First-principles data

orthorhombic Mg₂In₃Sn₃ (Pmmm); DFT-r2SCAN; Mg-site Vzz 0.57 ×10²¹ V/m²; Mg-site field-gradient asymmetry parameter 0.08; Mg NQCC (absolute value) 2.74 MHz; highest nuclear quadrupole resonance frequency of magnesium 0.821 MHz
Zr6O2N (Pnnm); DFT-r2SCAN; shear modulus μ 104 GPa; Young's modulus 259 GPa; negative ratio of transverse to axial strain 0.24; ρ_calc 6.84 g/cc; hydrostatic bulk modulus 168 GPa; elastic anisotropy (universal index) 0.02